Calculated properties

When W(C2H4) adsorbed on W(110) is calculated with rev-vdW-DF2, the Bader net charge Q<sub>ads</sub> is -0.77 e, the work function shift on adsorption at 1 adsorbate per 1.14 nm² is -0.76 eV and the ω<sub>max</sub> of the adsorbate (harmonic) is 3002 cm^-1.
We ran rev-vdW-DF2 on atomic H adsorbed on Ru(0001) precovered with 1.9 dmpd per nm² (1.59 nm² cell, dmpd: 2,4-dimethylpentadienyl) and found that its Bader net charge Q<sub>ads</sub> is -0.26 e, its ΔΦ<sub>ads</sub> is 0.00 eV and its ω<sub>max</sub> of the adsorbate (harmonic) is 1159 cm^-1.
When CHCHCHCHCC/Mo(110) is calculated with rev-vdW-DF2, the Bader net charge Q<sub>ads</sub> is -2.22 e, the work function shift on adsorption at 1 adsorbate per 1.12 nm² is -0.32 eV and the ω<sub>max</sub> of the adsorbate (harmonic) is 3040 cm^-1.
We ran r2SCAN+rVV10 on SiMe4 adsorbed on hydroxylated monoclinic HfO2(-111), with 2.3 terminal OH and 2.3 bridging OH per nm² (undissociated, 0.76 molecules/nm²) and found that its sum of the net atomic Bader charges over the adsorbate is 0.02 e and its adsorbate-induced shift of the vacuum level is -0.30 eV.
We ran rev-vdW-DF2 on adsorbed RhO(hfac) on rhodium (111) (hfac: hexafluoroacetylacetonate) and found that its Bader net charge Q<sub>ads</sub> is -1.03 e, its work function shift on adsorption at 1 adsorbate per 1.57 nm² is 0.22 eV and its ω<sub>max</sub> of the adsorbate (harmonic) is 3009 cm^-1.
When Si(CH3)3 adsorbed on Cu(111) is calculated with rev-vdW-DF2, the Bader net charge Q<sub>ads</sub> is 0.04 e, the work function shift on adsorption at 1 adsorbate per 0.9 nm² is -0.54 eV and the ω<sub>max</sub> of the adsorbate (harmonic) is 3016 cm^-1.
When AsH<sub>3</sub>/Si(100)-p(2×2), clean surface with buckled dimers (undissociated, 0.85 molecules/nm²) is calculated with r2SCAN+rVV10 (remark: at best metastable, as a reacted form is lower in r2SCAN+rVV10), the sum of the net atomic Bader charges over the adsorbate is 0.07 e and the adsorbate-induced shift of the vacuum level is -0.75 eV.
We ran r2SCAN+rVV10 on Zr(NMe2)4 adsorbed on α-cristobalite SiO2(101) with 2.4 OSiMe3 and 2.4 OH per nm² (undissociated, 0.61 molecules/nm²) (remark: one of several forms of this termination) and found that its sum of the net atomic Bader charges over the adsorbate is 0.02 e and its adsorbate-induced shift of the vacuum level is 0.13 eV.
When CHC/Pt(111) is calculated with rev-vdW-DF2, the Bader net charge Q<sub>ads</sub> is -0.24 e, the work function shift on adsorption at 1 adsorbate per 1.29 nm² is -0.35 eV and the ω<sub>max</sub> of the adsorbate (harmonic) is 3161 cm^-1.
When TiCl<sub>4</sub> on a (2×2)-O overlayer at fcc hollows on Ir(111), θ_O = 1/4 ML (undissociated, 0.98 molecules/nm²) is calculated with r2SCAN+rVV10, the sum of the net atomic Bader charges over the adsorbate is 0.05 e and the change in work function on adsorption (ΔΦ) is 0.26 eV.
When octafluorocyclobutane adsorbed on fluorinated α-Al2O3(0001), with 15.3 bridging F per nm² (coverage 0.73 per nm², intact) is calculated with r2SCAN+rVV10, the sum of the net atomic Bader charges over the adsorbate is 0.00 e and the adsorbate-induced shift of the vacuum level is 0.00 eV.
When Co(CO)<sub>3</sub>(NO) adsorbed on the clean C54 TiSi<sub>2</sub>(001) surface (undissociated, 0.64 molecules/nm²) is calculated with r2SCAN+rVV10 (remark: partly dissociated, with a bond stretched by over 18%; the thin slab distorts; the surface is metastable, as it has a lower form; at best metastable, as a reacted form is lower in r2SCAN+rVV10), the sum of the net atomic Bader charges over the adsorbate is -3.38 e and the change in work function on adsorption (ΔΦ) is 0.56 eV.
We ran rev-vdW-DF2 on CNH2 adsorbed on Ni/Si-terminated NiSi(010) (axes b < a < c) and found that its Bader net charge Q<sub>ads</sub> is -1.27 e, its work function shift on adsorption at 1 adsorbate per 1.16 nm² is -0.65 eV and its ω<sub>max</sub> of the adsorbate (harmonic) is 3447 cm^-1.
When SiF3CH3 adsorbed on Si-terminated tetragonal MoSi2(112) precovered with 14.5 F per nm² (1.24 nm² cell) is calculated with rev-vdW-DF2 (remark: the surface itself rearranges; the layer rearranges into a lower form than its reference; an adsorbed state may be short-lived; may include a further rebuilding of the surface), the Bader net charge Q<sub>ads</sub> is 0.01 e, the ΔΦ<sub>ads</sub> is -0.33 eV and the ω<sub>max</sub> of the adsorbate (harmonic) is 3045 cm^-1.
When SiMe3(OMe) adsorbed on amorphous Si2N2O with 1.7 NH2, 3.4 OH and 3.4 NH per nm² (undissociated, 0.85 molecules/nm²) is calculated with r2SCAN+rVV10 (remark: one small patch, and a learned potential made the glass; the surface is metastable, as it has a lower form), the sum of the net atomic Bader charges over the adsorbate is 0.03 e and the adsorbate-induced shift of the vacuum level is -0.58 eV.
We ran rev-vdW-DF2 on Ti(N(CH3)2)3(NH2)Cp adsorbed on N/Ti-terminated TiN(100) (remark: some starts fell apart, so it may be short-lived) and found that its Bader net charge Q<sub>ads</sub> is -0.77 e, its work function shift on adsorption at 1 adsorbate per 1.34 nm² is -0.35 eV and its ω<sub>max</sub> of the adsorbate (harmonic) is 3422 cm^-1.